First-principles data

crystal, system, theory, remark, standard Gibbs energy change at 25 °C [kJ/mol]
"aqueous conversion of [Zn(C5H5N)(H2O)5]²⁺ (octahedral, singlet, ligand bound by 1 ring N) to [Zn(C5H5N)(H2O)4]²⁺ (trigonal bipyramidal, singlet, ligand bound by 1 ring N)", "balanced by liquid water; ligand, in any protonation state: pyridine", ωB97M-V/SMD//B3LYP-D4 with no outer waters, not checked against measurements, 6.5